Calculations on a loss peak (mostly the antisymmetric C-H stretch of CH3 bonded to N; the lower in wavenumber of 2 such) in the infrared difference spectrum (after less before, reacting groups only, field normal to the surface, 20 cm-1 line width) of the step O-Hf(C5H5)(NMe2)(OH)* + H2O → O-Hf(C5H5)(OH)2* + HNMe2 (earlier: HfCp(NMe2)3 binds at O-H and loses NMe2 as HNMe2, then H2O replaces the grafted group's NMe2 with OH, releasing HNMe2) on SiO<sub>2</sub>(101) (α-cristobalite, 4.9 single silanols/nm²) (cell covering 1.6 square nanometres) with r²SCAN+rVV10 (remark: such values missed their lab check in r2SCAN+rVV10; the product may have lower forms) yield a harmonic wavenumber of 2991 cm-1. Calculations on the band of the O-H stretch of OH bonded to Al and In (one mode per cell) at the reacting site before the step O-H* + O-AlMe2* → (O)2AlMe* + CH4 (earlier: AlMe3 monomer binds at O-H and loses Me as CH4) on amorphous InGaZnO<sub>4</sub> surface carrying 6.9 × 10¹⁴ OH/cm² (cell covering 1.2 square nanometres) with DFT-PBEsol (remark: such values missed their lab check in r2SCAN+rVV10; one small patch, and a learned potential made the glass) yield a harmonic wavenumber of 3736 cm-1. Calculations on the band of the bend of CH bonded to two C and two Mo (mixed with the C-C stretch of CH bonded to two C and Mo; the highest in wavenumber of 7 such; one mode per cell) at the reacting site after the step RuCp2 → Ru(C5H5)* + C5H5* on Mo(110) with no preadsorbed species (cell covering 1.1 square nanometres) with rev-vdW-DF2 (remark: such values missed their lab check in r2SCAN+rVV10; the product may have lower forms) yield a harmonic wavenumber of 1321 cm-1. Calculations on the band of the skeletal bend at C bonded to three C and Ru (mixed with the C-C stretch of CH2 bonded to two C; rock of CH3 bonded to C; the higher in wavenumber of 2 such; one mode per cell) at the reacting site after the step O-H* + Ru(EtCp)2 → O-Ru(EtCp)* + EtCpH on hydroxylated α-Al2O3(0001), with 15.3 bridging OH per nm² (1.4 nm² cell) with r²SCAN+rVV10 (remark: such values missed their lab check in r2SCAN+rVV10; the product may have lower forms) yield a harmonic wavenumber of 629 cm-1 and a harmonic wavenumber with D in place of H of 562 cm-1. Calculations on the band of the skeletal bend at N bonded to two C and two Ru (mixed with the Ru-C stretch of CH2 bonded to N and Ru; one mode per cell) at the reacting site after the step NMe2* → MeN=CH2* + H* (earlier: NMe2 is adsorbed alone) on bare Ru(0001) (1.0 nm² cell) with DFT-PBEsol (remark: such values missed their lab check in r2SCAN+rVV10; the product may have lower forms) yield a harmonic wavenumber of 566 cm-1. With DFT-PBEsol, we obtain for the band of the symmetric Ge-H stretch of GeH3 bonded to Ge (mixed with the symmetric Ge-H stretch of GeH3 bonded to Si; one mode per cell) at the reacting site after the step Ge2H6(g) → GeH3* + GeH3* (at two bonded surface atoms (bare Si and bare Ge)) on otherwise hydrogen-terminated Si(110) surface (cell covering 1.3 square nanometres) (remark: the product may have lower forms) a harmonic wavenumber of 2052 cm-1. Calculations on the band of the O-H stretch of weakly hydrogen-bonded OH bonded to Hf and Si (one mode per cell) at the reacting site after the step O-H* + HfCl4 → O-HfCl3* + HCl on 4H-SiC(0001), with one OH on each top Si atom (1.0 nm² cell) with r²SCAN+rVV10 (remark: an idealized termination; the product may have lower forms) yield a harmonic wavenumber of 3584 cm-1 and a harmonic wavenumber with D in place of H of 2608 cm-1. Calculations on As on N's site next to B on Ga's site in wurtzite GaN [P63mc] (charge +2, C1 symmetry, local vibrational mode: the 2nd highest of 8) with HSE06 at r²SCAN's lattice yield a harmonic wavenumber of 938 cm-1. With DFT-r2SCAN, we obtain for Ti on Hf's site next to interstitial H in HfO2 [Pca21] (charge 0, C1 symmetry, local vibrational mode: the highest of 3, mainly a stretch of O-H) a harmonic wavenumber of 3622 cm-1, a harmonic wavenumber (D in place of the defect's H) of 2633 cm-1 and a harmonic wavenumber (¹⁸O in place of ¹⁶O at an O 0.97 Å from the defect's H) of 3610 cm-1. With DFT-r2SCAN, we obtain for a Ga–Li defect pair (Ga<sub>As</sub>–Li<sub>i</sub>) in zincblende GaAs [F-43m, #216] (charge -1, C3v symmetry, local vibrational mode: the highest of 3, mainly a stretch of Ga-Li) a harmonic wavenumber of 416 cm-1, a harmonic wavenumber (64-site cell, one k-point) of 414 cm-1 and a harmonic wavenumber (⁶Li in place of ⁷Li at the defect's Li) of 445 cm-1. With rev-vdW-DF2, we obtain for the band of the bend of OH bonded to Hf and Zr (mixed with the bend of OH bonded to Zr; the 3rd highest in wavenumber of 3 such; one mode per cell) at the reacting site after the step O-HfCl3* + H2O → O-HfCl2(OH)* + HCl (earlier: HfCl4 binds at O-H and loses Cl as HCl) on hydroxylated (-111) face of monoclinic-phase ZrO<sub>2</sub> with bridge-bonded OH at an areal density of 4.5 nm⁻² (cell covering 1.3 square nanometres) (remark: such values missed their lab check in r2SCAN+rVV10; the product may have lower forms) a harmonic wavenumber of 633 cm-1. Calculations on the band of the Ge-N stretch of N bonded to two C and Ge (mixed with the symmetric N-C stretch of CH3 bonded to N; one mode per cell) at the reacting site after the step Ge-H* + SiMe3(NMe2) → Ge-NMe2* + SiHMe3 on H/Ge(100)-(2×1) at 1 ML coverage (one H on each dimerized Ge) (cell covering 1.3 square nanometres) with rev-vdW-DF2 (remark: the product may have lower forms) yield a harmonic wavenumber of 540 cm-1. Calculations on the band of the C-C stretch of CH bonded to two C and Ru (mixed with the bend of CH bonded to two C and Ru; the lower in wavenumber of 2 such; 5 modes per cell) at the reacting site after the step Ru(EtCp)2 → C14H17Ru* + H* (Ru(EtCp)2 dissociates at a C-H bond of an ethyl's CH3) on bare Ir(111) (1.0 nm² cell) with rev-vdW-DF2 (remark: such values missed their lab check in r2SCAN+rVV10; the product may have lower forms) yield a harmonic wavenumber (intensity-weighted mean) of 1354 cm-1. With r²SCAN+rVV10, we obtain for the band of the Al-Cl stretch of Cl bonded to Al and Mo (3 modes per cell) at the reacting site after the step MoOCl4 → MoOCl3* + Cl* on Al(111) with no preadsorbed species (cell covering 1.1 square nanometres) (remark: such values missed their lab check in r2SCAN+rVV10; the product may have lower forms) a harmonic wavenumber (intensity-weighted mean) of 323 cm-1. With r²SCAN+rVV10, we obtain for a gain peak (mostly the N-H stretch of weakly hydrogen-bonded NH2 bonded to Hf and Si; the lower in wavenumber of 2 such) in the infrared difference spectrum (after less before, reacting groups only, field normal to the surface, 20 cm-1 line width) of the step N-H* + HfI4 → N-HfI3* + HI on β-Si<sub>3</sub>N<sub>4</sub>(0001) covered with NH<sub>2</sub> (6.0 nm⁻²) and NH (6.0 nm⁻²) (cell covering 1.5 square nanometres) (remark: such values missed their lab check in r2SCAN+rVV10; the product may have lower forms) a harmonic wavenumber of 3275 cm-1. Calculations on a N–vacancy defect pair (NSe–VSe) in 2H-WSe<sub>2</sub> (2H polytype, at the measured lattice, charge -1, C1 symmetry, local vibrational mode: the 3rd highest of 4) with DFT-PBEsol (remark: the ground state's spin is unsure) yield a harmonic wavenumber of 536 cm-1.